DFT-r2SCAN predicts that TaCrSi3C5 (P3m1, #156) has a net moment of 0.24 μB per atom.

r2SCAN+D4 predicts that C6H8Cl6Cu2N4 (P-1, #2) (-2.4% biaxial strain in the (001) plane) (remark: not the ground state) has a net moment of 0.08 μB per atom.

DFT-r2SCAN gives YMnFeSi2 (F222, #22) a net moment of 0.65 μB per atom.

DFT-HSE06 predicts that CoRh6Ni (I4/mmm, #139) (remark: doubtful) has a net moment of 0.37 μB per atom.

AM05 gives Fe5Si7 (I4mm, #107) (-3% biaxial strain in the (001) plane) a net moment of 0.17 μB per atom.

DFT (LDA) predicts that MnPdNi4 (F-43m, #216) (spins up-up-down-down) has a net moment of 0.00 μB per atom.

SOGGA gives PuS (P6_3/mmc, #194) (started as wurtzite) a net moment of 2.92 μB per atom.

DFT-r2SCAN predicts that Ru3Ge (Pm-3m, #221) has a net moment of 0.88 μB per atom.

DFT-r2SCAN predicts that MnZn (P4/mmm, #123) has a net moment of 1.85 μB per atom.

DFT-r2SCAN gives Ni7Ag4 (C2/m, #12) (on the lattice of Pt7Ag4) a net moment of 0.41 μB per atom.

DFT-HSE06 predicts that Co4Pd3Ni3 (P3m1, #156) (-2% uniaxial strain along [11-20]) has a net moment of 1.13 μB per atom.

DFT-r2SCAN gives Ni3Ag5 (Cmmm) (spins ferromagnetic) (remark: doubtful) a net moment of 0.12 μB per atom.